LAK on r²SCAN geometries predicts that an H atom (of a hydroxyl; nearest O at 1.012 and 2.56 Å; its O has Ga at 1.88 Å (which has 5 O), Ga at 1.92 Å (5 O)) at interstitial H (charge -1; as a hydroxyl; nearest metals Ga at 2.0 Å, Ga at 2.5 Å, Ga at 2.5 Å, Ga at 3.1 Å and Ga at 3.7 Å) in am-Ga2O3 (remark: such values missed their lab check, which had only other elements; a learned potential made the glass; metals trap two of the electrons, and in HSE06 such forms are almost never as stable as charge +1) has a quadrupole coupling C_Q of ²H of 0.187 MHz and a field-gradient asymmetry η of 0.08. LAK on r²SCAN geometries gives an H atom (of a hydroxyl; nearest O at 1.022 and 1.53 Å; its O has Zn at 2.04 Å (which has 4 O), In at 2.14 Å (6 O), Ga at 2.18 Å (5 O)) at interstitial H (charge +1; as a hydroxyl; nearest metals Zn at 2.4 Å, Ga at 2.5 Å, In at 2.6 Å, In at 2.7 Å and In at 2.7 Å) in amorphous mixed oxide of indium, gallium and zinc in the atomic proportions 2:1:1 (remark: such values missed their lab check, which had only other elements; a learned potential made the glass) a quadrupole coupling C_Q of ²H of 0.137 MHz and a field-gradient asymmetry η of 0.07. r2SCAN gives an H atom (of a hydroxyl; nearest O at 0.997 and 1.60 Å; its O has Zn at 2.01 Å (which has 4 O), In at 2.15 Å (5 O), In at 2.23 Å (7 O)) at interstitial H (charge -1; as a hydroxyl; nearest metals Zn at 2.4 Å, Zn at 2.5 Å, In at 2.5 Å, In at 2.6 Å and In at 2.7 Å) in a-In-Zn-O (cation ratio In:Zn = 1:1) (remark: such values missed their lab check, which had only other elements; a learned potential made the glass; it may ionize in a larger cell; metals trap two of the electrons, and in HSE06 such forms are almost never as stable as charge +1; includes a lasting rearrangement of the glass) a quadrupole coupling C_Q of ²H of 0.190 MHz and a field-gradient asymmetry η of 0.04. LAK on r²SCAN geometries gives an H atom (neighbours Ga at 1.63 Å (which has 3 O), Zn at 1.97 Å (3 O); nearest O at 2.72 and 2.87 Å) at an O vacancy holding one H (charge +1; as H on metal; the missing O was bonded to 1 Ga and 3 Zn; nearest metals Ga at 1.8 Å, Zn at 1.9 Å, Zn at 2.9 Å, Zn at 3.1 Å and Ga at 3.3 Å) in a-InGaZnO4 cooled at a rate of 3 × 10¹² K/s (remark: such values missed their lab check, which had only other elements; a learned potential made the glass; includes a lasting rearrangement of the glass) a quadrupole coupling C_Q of ²H of 0.066 MHz and a field-gradient asymmetry η of 0.19. LAK on r²SCAN geometries predicts that an H atom (neighbours Ga at 1.56 Å (which has 4 O); nearest O at 2.51 and 2.62 Å) at interstitial H (charge -1; as H on metal; nearest metals Ga at 1.6 Å, Zn at 2.5 Å, Ga at 2.7 Å, In at 2.9 Å and In at 3.3 Å) in amorphous mixed oxide of indium, gallium and zinc in the atomic proportions 1:4:1 (remark: such values missed their lab check, which had only other elements; a learned potential made the glass; usually not the lowest form at this charge) has a quadrupole coupling C_Q of ²H of 0.077 MHz and a field-gradient asymmetry η of 0.08. r2SCAN gives an H atom (neighbours In at 1.81 Å (which has 5 O), In at 1.99 Å (5 O); nearest O at 2.65 and 2.88 Å) at an O vacancy holding one H (charge +1; as H on metal; the missing O was bonded to 3 In; nearest metals In at 2.0 Å, In at 2.2 Å, In at 2.5 Å, Ga at 3.4 Å and In at 3.4 Å) in a-In-Ga-O (cation ratio In:Ga = 1:1) (remark: such values missed their lab check, which had only other elements; a learned potential made the glass) a quadrupole coupling C_Q of ²H of 0.068 MHz and a field-gradient asymmetry η of 0.15. r2SCAN predicts that an H atom (neighbours In at 1.72 Å (which has 4 O); nearest O at 2.57 and 2.69 Å; H at 2.10 Å) at an O vacancy holding two H (charge +2; as one H on metal and a hydroxyl; the missing O was bonded to 2 In and 2 Zn; nearest metals In at 2.0 Å, Zn at 2.5 Å, In at 2.8 Å, Zn at 3.1 Å and Zn at 3.5 Å) in amorphous mixed oxide of indium, gallium and zinc in the atomic proportions 1:1:2 (remark: such values missed their lab check, which had only other elements; a learned potential made the glass) has a quadrupole coupling C_Q of ²H of 0.066 MHz and a field-gradient asymmetry η of 0.02. r2SCAN gives an H atom (neighbours Zn at 1.61 Å (which has 3 O), Zn at 1.63 Å (4 O); nearest O at 2.68 and 2.92 Å) at an O vacancy holding one H (charge +1; as H on metal; the missing O was bonded to 1 Ga and 3 Zn; nearest metals Zn at 1.7 Å, Zn at 1.8 Å, Zn at 2.6 Å, Ga at 3.2 Å and Ga at 3.2 Å) in a-Ga-Zn-O (cation ratio Ga:Zn = 1:1) (remark: such values missed their lab check, which had only other elements; a learned potential made the glass; includes a lasting rearrangement of the glass) a quadrupole coupling C_Q of ²H of 0.106 MHz and a field-gradient asymmetry η of 0.07.